Calculated properties

Compound  Space group  System  Method  Result
Si3Ge2Sn  P3m1  -0.5% biaxial strain in the (0001) plane  B3LYP  calculated band gap 1.5 eV
MgCd2Sn3O6  P3m1  on the lattice of MgCd2Zn3O6  PBE  mean distance to the nearest neighbour 2.055 Å; mean distance from the Sn site to its 4 nearest neighbours 2.165 Å
HfZrNbN3  P3m1  +0.5% biaxial strain in the (0001) plane  PBE  density of states within about 0.2 eV of the Fermi level 0.367 states/eV per atom; energy relative to the unstrained cell 0.794 meV/atom; mean in-plane stress, positive in tension 2.163 GPa
Li2BaSrCl6  P4/mmm, #123  -  PET-MAD-S 1.6 (machine-learned potential)  bulk modulus 44 GPa
InGa2Al3N6  Cm, #8  +0.5% uniaxial strain parallel to [001]  PET-OMAD-S (machine-learned potential)  energy relative to the unstrained cell 0.256 meV/atom; uniaxial stress, positive in tension 1.457 GPa
Ga2AlSbAs2  Pm, #6  -  HSE06+D3(BJ)  calculated smallest direct gap 1.021 eV
CsPbI2Br  P4/mmm, #123  -  GW (G0W0 from PBE)  calculated band gap 1.8 eV
hexagonal boron nitride  -  -1% uniaxial strain parallel to [11-20]  GFN1-xTB (tight binding)  mean electron effective mass 0.71 electron masses